First-principles data

According to r2SCAN+rVV10, interstitial tantalum in Bi3 Sb1 Te6 (R3̄m, No. 166) (alloy with ordered site occupancies) (remark: this charge state isn't settled) has a Bader charge of the Ta atom in charge state +3 of 1.35 e and a Bader charge of the Ta atom in charge state +2 of 1.26 e.